DFT-r2SCAN predicts that YNi2Ga3 (P6/mmm) has a spectral reflectance R(λ) at 450 nm of 43 %, a spectral reflectance R(λ) at 550 nm of 46 %, a spectral reflectance R(λ) at 633 nm of 52 % and a spectral reflectance R(λ) at 650 nm of 52 %.

DFT-r2SCAN gives TiIr₆Zn₅ (Immm, #71) a spectral reflectance R(λ) at 450 nm of 51 %, a spectral reflectance R(λ) at 550 nm of 48 %, a spectral reflectance R(λ) at 633 nm of 48 % and a spectral reflectance R(λ) at 650 nm of 49 %.

DFT-r2SCAN gives PdAl₆ (Cmcm, #63) a spectral reflectance R(λ) at 450 nm of 77 %, a spectral reflectance R(λ) at 550 nm of 80 %, a spectral reflectance R(λ) at 633 nm of 81 % and a spectral reflectance R(λ) at 650 nm of 81 %.

DFT-r2SCAN gives Co2NiInC (P4/mmm) a spectral reflectance R(λ) at 450 nm of 35 %, a spectral reflectance R(λ) at 550 nm of 45 %, a spectral reflectance R(λ) at 633 nm of 48 % and a spectral reflectance R(λ) at 650 nm of 48 %.

DFT-r2SCAN gives SrMg₂Ga (P4/nmm, #129) a spectral reflectance R(λ) at 450 nm of 70 %, a spectral reflectance R(λ) at 550 nm of 69 %, a spectral reflectance R(λ) at 633 nm of 67 % and a spectral reflectance R(λ) at 650 nm of 67 %.

DFT-r2SCAN predicts that SrAu₂Al (Pnma, #62) has a spectral reflectance R(λ) at 450 nm of 59 %, a spectral reflectance R(λ) at 550 nm of 62 %, a spectral reflectance R(λ) at 633 nm of 63 % and a spectral reflectance R(λ) at 650 nm of 63 %.

DFT-r2SCAN predicts that Ni2CoGe (I4/mmm) has a spectral reflectance R(λ) at 450 nm of 57 %, a spectral reflectance R(λ) at 550 nm of 63 %, a spectral reflectance R(λ) at 633 nm of 65 % and a spectral reflectance R(λ) at 650 nm of 65 %.

DFT-r2SCAN gives Y4As2PSe (P2/m) a spectral reflectance R(λ) at 450 nm of 34 %, a spectral reflectance R(λ) at 550 nm of 30 %, a spectral reflectance R(λ) at 633 nm of 28 % and a spectral reflectance R(λ) at 650 nm of 28 %.

r2SCAN+rVV10 predicts that Tl₂PdSe₂ (Pbam, #55) has a spectral reflectance R(λ) at 450 nm of 42 %, a spectral reflectance R(λ) at 550 nm of 42 %, a spectral reflectance R(λ) at 633 nm of 47 % and a spectral reflectance R(λ) at 650 nm of 49 %.

DFT-r2SCAN predicts that Ba₂Pt₄AgIn₃ (P4̄m2, #115) has a spectral reflectance R(λ) at 450 nm of 44 %, a spectral reflectance R(λ) at 550 nm of 51 %, a spectral reflectance R(λ) at 633 nm of 58 % and a spectral reflectance R(λ) at 650 nm of 60 %.

DFT-r2SCAN gives Sc₄Ru₃Ga (R3̄m, #166) a spectral reflectance R(λ) at 450 nm of 41 %, a spectral reflectance R(λ) at 550 nm of 41 %, a spectral reflectance R(λ) at 633 nm of 50 % and a spectral reflectance R(λ) at 650 nm of 51 %.

DFT-r2SCAN predicts that CaRhZn (Pnma, #62) has a spectral reflectance R(λ) at 450 nm of 54 %, a spectral reflectance R(λ) at 550 nm of 55 %, a spectral reflectance R(λ) at 633 nm of 55 % and a spectral reflectance R(λ) at 650 nm of 56 %.

DFT-r2SCAN gives Sc₃Ir₂PdAl₃ (P6̄2m, #189) a spectral reflectance R(λ) at 450 nm of 55 %, a spectral reflectance R(λ) at 550 nm of 54 %, a spectral reflectance R(λ) at 633 nm of 54 % and a spectral reflectance R(λ) at 650 nm of 54 %.

r2SCAN+rVV10 predicts that LaYAu₂Bi₄ (P4mm, #99) has a spectral reflectance R(λ) at 450 nm of 61 %, a spectral reflectance R(λ) at 550 nm of 63 %, a spectral reflectance R(λ) at 633 nm of 63 % and a spectral reflectance R(λ) at 650 nm of 63 %.

DFT-r2SCAN predicts that PrCuSi (P63/mmc) has a spectral reflectance R(λ) at 450 nm of 31 %, a spectral reflectance R(λ) at 550 nm of 31 %, a spectral reflectance R(λ) at 633 nm of 44 % and a spectral reflectance R(λ) at 650 nm of 47 %.

r2SCAN+rVV10 predicts that Ba₃Y₃ScTe₈ (R3̄m, #166) has a spectral reflectance R(λ) at 450 nm of 28 %, a spectral reflectance R(λ) at 550 nm of 22 %, a spectral reflectance R(λ) at 633 nm of 18 % and a spectral reflectance R(λ) at 650 nm of 17 %.

DFT-r2SCAN gives Ni8Sn2Ge (Immm) a spectral reflectance R(λ) at 450 nm of 43 %, a spectral reflectance R(λ) at 550 nm of 55 %, a spectral reflectance R(λ) at 633 nm of 60 % and a spectral reflectance R(λ) at 650 nm of 61 %.

DFT-r2SCAN gives CaZn2 (Imma) a spectral reflectance R(λ) at 450 nm of 63 %, a spectral reflectance R(λ) at 550 nm of 68 %, a spectral reflectance R(λ) at 633 nm of 68 % and a spectral reflectance R(λ) at 650 nm of 67 %.

DFT-r2SCAN predicts that PdInSn₂ (P2₁/m, #11) has a spectral reflectance R(λ) at 450 nm of 71 %, a spectral reflectance R(λ) at 550 nm of 70 %, a spectral reflectance R(λ) at 633 nm of 71 % and a spectral reflectance R(λ) at 650 nm of 72 %.

DFT-r2SCAN predicts that LaMg₂Ir₂ (I4/mmm, #139) has a spectral reflectance R(λ) at 450 nm of 59 %, a spectral reflectance R(λ) at 550 nm of 58 %, a spectral reflectance R(λ) at 633 nm of 55 % and a spectral reflectance R(λ) at 650 nm of 56 %.

DFT-r2SCAN predicts that RhBiSb (P2₁/c, #14) has a spectral reflectance R(λ) at 450 nm of 56 %, a spectral reflectance R(λ) at 550 nm of 55 %, a spectral reflectance R(λ) at 633 nm of 53 % and a spectral reflectance R(λ) at 650 nm of 53 %.

DFT-r2SCAN predicts that Sr₂Pd₃PtSi₄ (P4̄m2, #115) has a spectral reflectance R(λ) at 450 nm of 51 %, a spectral reflectance R(λ) at 550 nm of 65 %, a spectral reflectance R(λ) at 633 nm of 71 % and a spectral reflectance R(λ) at 650 nm of 72 %.

DFT-r2SCAN gives Zr₄RhCu (P4/mmm, #123) a spectral reflectance R(λ) at 450 nm of 58 %, a spectral reflectance R(λ) at 550 nm of 61 %, a spectral reflectance R(λ) at 633 nm of 58 % and a spectral reflectance R(λ) at 650 nm of 58 %.

DFT-r2SCAN gives Ti₂NiIr (Fmmm, #69) a spectral reflectance R(λ) at 450 nm of 52 %, a spectral reflectance R(λ) at 550 nm of 46 %, a spectral reflectance R(λ) at 633 nm of 46 % and a spectral reflectance R(λ) at 650 nm of 47 %.

r2SCAN+U predicts that Mg₆MnCrO₈ (P4/mmm, #123) has a spectral reflectance R(λ) at 450 nm of 8 %, a spectral reflectance R(λ) at 550 nm of 7 %, a spectral reflectance R(λ) at 633 nm of 5 % and a spectral reflectance R(λ) at 650 nm of 5 %.

DFT-r2SCAN predicts that AuGeAs2 (I-42d) has a spectral reflectance R(λ) at 450 nm of 34 %, a spectral reflectance R(λ) at 550 nm of 37 %, a spectral reflectance R(λ) at 633 nm of 43 % and a spectral reflectance R(λ) at 650 nm of 45 %.

DFT-r2SCAN predicts that Y₆Mg₅Sn (Cmmm, #65) has a spectral reflectance R(λ) at 450 nm of 53 %, a spectral reflectance R(λ) at 550 nm of 53 %, a spectral reflectance R(λ) at 633 nm of 55 % and a spectral reflectance R(λ) at 650 nm of 56 %.

DFT-r2SCAN gives Mg₂PdGa₃ (Pmm2, #25) a spectral reflectance R(λ) at 450 nm of 72 %, a spectral reflectance R(λ) at 550 nm of 74 %, a spectral reflectance R(λ) at 633 nm of 73 % and a spectral reflectance R(λ) at 650 nm of 73 %.

DFT-r2SCAN predicts that YSc₄Pd₅ (P4/mmm, #123) has a spectral reflectance R(λ) at 450 nm of 28 %, a spectral reflectance R(λ) at 550 nm of 42 %, a spectral reflectance R(λ) at 633 nm of 59 % and a spectral reflectance R(λ) at 650 nm of 62 %.

DFT-r2SCAN predicts that Mg₄TaPd₁₅ (P4/mmm, #123) has a spectral reflectance R(λ) at 450 nm of 57 %, a spectral reflectance R(λ) at 550 nm of 60 %, a spectral reflectance R(λ) at 633 nm of 59 % and a spectral reflectance R(λ) at 650 nm of 59 %.

DFT-r2SCAN predicts that Mg₂NiZn (Imm2, #44) has a spectral reflectance R(λ) at 450 nm of 66 %, a spectral reflectance R(λ) at 550 nm of 62 %, a spectral reflectance R(λ) at 633 nm of 53 % and a spectral reflectance R(λ) at 650 nm of 52 %.

DFT-r2SCAN gives Ti₇Al₆ (R3̄m, #166) a spectral reflectance R(λ) at 450 nm of 51 %, a spectral reflectance R(λ) at 550 nm of 56 %, a spectral reflectance R(λ) at 633 nm of 60 % and a spectral reflectance R(λ) at 650 nm of 60 %.